With DFT-r2SCAN, we obtain for a two-dimensional (2D) nanosheet of manganese cobalt nickel selenide (MnCoNiSe3) (remark: doubtful) a work function of 5.15 eV. With DFT-PBEsol, we obtain for a (111) slab of intermetallic YbPt3 (Pm-3m, No. 221) (9.3 Å film) a work function of 4.19 eV. Calculations on a (110) thin film of chromium manganese iridium silicide (CrMnIrSi) (about 8 Å thick) with DFT-PBEsol (remark: doubtful) yield a work function of 4.83 eV. Calculations on a (110) slab of tin bismuth telluride (Sn4BiTe5) (I4/m, No. 87) (7.0 Å film) with BEEF-vdW yield a work function of 3.94 eV. Calculations on a (001) slab of iron gold antimonide (FeAuSb4) (P21/c, No. 14) (12.9 Å film) with MS0 yield a work function of 4.20 eV. With DFT-PBEsol, we obtain for a (001) slab of intermetallic BaSr2Pd (Cmcm, No. 63) (5.2 Å film) a work function of 2.41 eV. Calculations on a (11-20) slab of intermetallic MgIn6Sn2 (P-3m1, No. 164) (5.2 Å film) with DFT-HSE06 (remark: doubtful) yield a work function of 4.23 eV. Calculations on a (11-20) slab of intermetallic ScAuIn (P-6m2, No. 187) (9.3 Å film) with r²SCAN+SOC yield a work function of 4.44 eV. Calculations on a (11-20) slab of calcium lanthanum palladium germanide (CaLaPd4Ge2) (P-6m2, No. 187) (6.5 Å film) with DFT-PBEsol yield a work function of 3.68 eV. Calculations on a (10-10) film of Ca3IrAl3Si2 (about 12 Å thick (on the ordered crystal's own axes)) with HSEsol+SOC yield a work function of 2.99 eV. With rVV10, we obtain for a two-dimensional (2D) nanosheet of Cl4ORuTl (C2/m, No. 12) (2 layers) (remark: doubtful) a work function of 6.92 eV. With DFT-r2SCAN, we obtain for a (001) slab of intermetallic AuCu2 (I41/amd, No. 141) (5.7 Å film) (remark: doubtful) a work function of 4.78 eV. With DFT-r2SCAN, we obtain for a (0001) slab of intermetallic Ir3Rh (P63/mmc, No. 194) (4.4 Å film) a work function of 5.37 eV. With HSEsol, we obtain for a (10-10) slab of yttrium nickel germanide (YNi2Ge) (P63/mmc, No. 194) (3.5 Å film) a work function of 3.39 eV. With DFT-PBEsol, we obtain for the (10-10) surface of Mg3La3PdIn2 (P-62m) (13.2 Å film) a work function of 3.08 eV. With DFT-r2SCAN, we obtain for a (100) slab of intermetallic Au2Cu2Sn (P4/mbm, No. 127) (10.4 Å film) a work function of 4.63 eV. With DFT-PBEsol, we obtain for the (010) surface of Fe3B (Pnma) (13.0 Å film) a work function of 4.02 eV. Calculations on a (001) slab of intermetallic Hf2Ni3Cu4 (C2/m, No. 12) (6.0 Å film) with r²SCAN+rVV10 yield a work function of 4.90 eV. With HSE12, we obtain for a (110) thin film of intermetallic LaNi3Zn2 (about 12 Å thick (on the ordered crystal's own axes)) a work function of 3.44 eV. With DFT-r2SCAN, we obtain for a (10-10) slab of intermetallic VCu2 (P6/mmm, No. 191) (7.2 Å film) a work function of 5.06 eV. With DFT-HSE06, we obtain for a (100) slab of tantalum germanide (Ta2Ge) (Pnma, No. 62) (13.6 Å film) a work function of 3.52 eV. Calculations on the (100) surface of NaBH3 (P-1) (14.3 Å film) with r²SCAN+D3(BJ) (remark: doubtful: a missing or small moment may come from starting with too little spin, or none) yield a work function of 4.07 eV. Calculations on a (100) slab of D023 Al3Zr (I4/mmm, No. 139) (10.0 Å film) with DFT-PBEsol yield a work function of 4.34 eV. As measured, Al3Zr (phase not stated) has a work function of 3.31 eV (1400 K, approximate). Calculations on a (100) slab of intermetallic Co2Ni3Al2 (C2/m, No. 12) (3.7 Å film) with HISS (remark: doubtful) yield a work function of 3.97 eV. Calculations on a (100) thin film of intermetallic Ru4Ir4Co (about 8 Å thick (on the ordered crystal's own axes), with Rh for the outermost Ir) with DFT-PBEsol yield a work function of 4.44 eV. With HISS, we obtain for a (110) slab of intermetallic MgSc3Ru2 (P4/mmm, No. 123) (4.5 Å film) a work function of 3.72 eV. With DFT-HSE06, we obtain for a (10-11) slab of lanthanum carbide (LaC8) (P6/mmm, No. 191) (12.7 Å film) a work function of 1.83 eV. With BEEF-vdW, we obtain for a (001) slab of hafnium tungsten titanium oxide (HfW2TiO8) (Immm, No. 71) (6.9 Å film) a work function of 5.56 eV. With DFT-PBEsol, we obtain for a (101) slab of intermetallic La4Sc (I4/mmm, No. 139) (10.7 Å film) a work function of 2.94 eV. Calculations on a two-dimensional (2D) nanosheet of BrClZr (R3m, No. 160) (4 layers) with BEEF-vdW (remark: doubtful) yield a work function of 4.59 eV. With vdW-DF2, we obtain for a (001) slab of epsilon-Cu3Sn (Pmmn, No. 59) (14.3 Å film) a work function of 4.72 eV. Calculations on the (110) surface of In3Te (P4/mmm) (5.6 Å film) with DFT-r2SCAN yield a work function of 4.11 eV.